DFT results

Q: What does rev-vdW-DF2 give for the band of the antisymmetric Ge-H stretch of GeH3 bonded to Ge (4 modes per cell) at the reacting site after the step Ge2H6(g) → GeH3* + GeH3* (at the two atoms of one dimer (bare Ge and bare Ge)) on otherwise H-covered Si(001)-2×1 (2.4 nm² cell) (remark: the product may have lower forms)?
A: The avg. bond length (stretching bonds) is 1.542 Å.

Task: estimate the r2SCAN+rVV10 result for the band of the N-C stretch of CH3 bonded to N (mixed with the N-C stretch of CH2 bonded to C and N; skeletal bend at Hf bonded to three N and O; the highest in wavenumber of 3 such; one mode per cell) at the reacting site after the step O-H* + Hf(NEtMe)4 → O-Hf(NEtMe)3* + HNEtMe on amorphous SiO2 with 4.1 OH per nm² (1.5 nm² cell) (remark: one small patch, and a learned potential made the glass; the product may have lower forms).
Answer: avg. bond length (stretching bonds) 1.446 Å, bond-parallel Cartesian force constant k_∥ between the two bonded atoms 21.0 eV/Å² and fraction of the band's vibrational character from the assigned motion 25 %